DFT results

rev-vdW-DF2 run on CH3NH2* dissociation into CH3* and NH2* on Mo(110) (remark: this method missed its lab check; a lower path, on which other bonds change too, may exist; probably too high; only an estimate, as no saddle converged) finished: Ea from the adsorbed reactant = 1.42 eV, apparent activation barrier, referenced to the gas-phase reactant = 0.13 eV
ωB97M-V/SMD//B3LYP-D4 run on aqueous cleavage of the Si-N bond of Si(NH2)2-NH in the ring Si(NH2)2NH(SiH2NH) (a cluster model of silicon nitride) by water, 3 additional explicit water molecules, pure water, associative pathway, not the lowest one found (remark: this method missed its lab check; ωB97M-V's Si-N barriers are far below those from measured etch rates) finished: Gibbs energy of activation at 25 °C taken as the largest increase from the reactants or any preceding minimum = 73.7 kJ mol⁻¹
r²SCAN + SOC + Boltzmann transport with a constant mean free path run on CaIr2Ge2 [I4/mmm, No. 139], r2SCAN-optimized geometry (remark: not checked against measurements) finished: orbital magnetoresistance with the field perpendicular to the current (three-axis average, field × mean free path = 100 T nm) = 0.39 %, orbital magnetoresistance with the field perpendicular to the current (three-axis average, field × mean free path = 1000 T nm) = 16 %, longitudinal orbital MR ratio [ρ(B) − ρ(0)]/ρ(0) at Bℓ = 100 T nm, three-axis mean = 0.14 %, longitudinal orbital MR ratio [ρ(B) − ρ(0)]/ρ(0) at Bℓ = 1000 T nm, three-axis mean = 7.3 %
rev-vdW-DF2 run on atomic B adsorbed on Rh(211) finished: minimum adsorbate–surface B–Rh distance = 2.03 Å
r²SCAN with HSE06 band edges run on A-type lanthanum oxide, substitutional Ti on the La site (remark: less sure for a partly filled d or f shell; r2SCAN misplaces the host's 4f levels; the host's gap may be too narrow; this method missed its lab check) finished: (+1/0) level relative to the valence band maximum = 4.24 eV, (+1/0) level's depth below the conduction band minimum = 1.04 eV
rev-vdW-DF2 run on reaction 3/2 TiSi2(s) + Si2Cl6(g) → 5 Si(s) + 3/2 TiCl4(g) (remark: this method missed its lab check, putting depositions too far uphill) finished: reaction energy (electronic) = -0.51 eV, free energy change of the reaction at 200 °C, 1 bar of each gas = -0.89 eV, free energy change of the reaction at 300 °C, 1 bar of each gas = -0.96 eV, free energy change of the reaction at 400 °C, 1 bar of each gas = -1.03 eV
DD-PBE0 on HSE06 geometries run on m-zirconia, substitutional C on the O site, charge state +3, total spin 1/2, O site with CN = 3 (avg. O–Zr 2.09 Å), point group ≈ C1 finished: spin population summed over all C atoms = 0.51 electrons, spin population summed over all O atoms = 0.29 electrons, spin population summed over all Zr atoms = 0.20 electrons
binary-encounter-Bethe (BEB) theory on Hartree-Fock orbitals with an ωB97M-V threshold run on gaseous RuCpEt(CO), name: carbonyl(cyclopentadienyl)(ethyl)ruthenium (remark: not checked against measurements; Hartree-Fock's electronic state may differ from DFT's) finished: Maxwell-averaged electron ionisation rate coefficient ⟨σv⟩ at Te = 2 eV = 1e-15 m³/s, Maxwell-averaged electron ionisation rate coefficient ⟨σv⟩ at Te = 3 eV = 6.3e-15 m³/s, Maxwell-averaged electron ionisation rate coefficient ⟨σv⟩ at Te = 5 eV = 3.5e-14 m³/s, Maxwell-averaged electron ionisation rate coefficient ⟨σv⟩ at Te = 10 eV = 1.7e-13 m³/s
ωB97X-D3(BJ) run on transition structure for gas-phase silyl-group transfer between SnCl2 and SiH4 to form Sn(SiH3)Cl and HCl, on the S = 0 spin surface finished: length of the developing hydrogen–chlorine bond = 1.50 Å, Mayer bond order of the forming H-Cl bond = 0.51
ωB97M-V/SMD//B3LYP-D4 with no outer waters run on the aqueous equilibrium [Ga(C3H2O4)(H2O)4]⁺ + C3H2O4²⁻ ⇌ [Ga(C3H2O4)2(H2O)2]⁻ + 2 H2O, ligand, in any protonation state: malonate (remark: this method missed its lab check; the method's mean absolute error on like measurements is 8.1 log units) finished: lg K for complex formation at 25 °C = 20.4, ΔG°_rxn(25 °C) = -116.3 kJ mol⁻¹
transition-state theory on HSE06-D3(BJ)//r²SCAN+rVV10 run on a-SiO2 with a surface OH coverage of 4.1 per nm², reaction Ru(chd)(CO)3 → Ru(chd)(CO)2* + CO (Ru(chd)(CO)3 = tricarbonyl(1,3-cyclohexadiene)ruthenium) at a full inhibitor layer of acetic acid (bound by AcOH + OH* → C2H3O2* + H2O; 3.4 per nm²), in-plane cell area 1.45 nm², pressure of the gas 10 Pa (remark: not checked against measurements; one patch of a glass that a learned potential made; the slab has a lower form; with estimated vibrations) finished: log10 of the site-normalised net rate (s⁻¹) at 150 °C, parallel reactions not considered = -11.8, log10 of the site-normalised net rate (s⁻¹) at 250 °C, parallel reactions not considered = -9.6, log10 of the site-normalised net rate (s⁻¹) at 350 °C, parallel reactions not considered = -8.1
LAK on r²SCAN geometries run on a-InGaZnO4 model prepared by cooling at 270 K/ps, In atom (neighbours O at 2.07, 2.10, 2.10, 2.16 and 2.44 Å; nearest metal In at 3.13 Å; 3.77 Å from the defect) at interstitial H (charge +1; as a hydroxyl; nearest metals Ga at 2.6 Å, Zn at 2.7 Å, In at 2.7 Å, In at 3.0 Å and In at 3.0 Å) (remark: such values missed their lab check, which had only other elements; a learned potential made the glass; includes a lasting rearrangement of the glass) finished: ¹¹⁵In C_Q = 87 MHz, ηQ = 0.51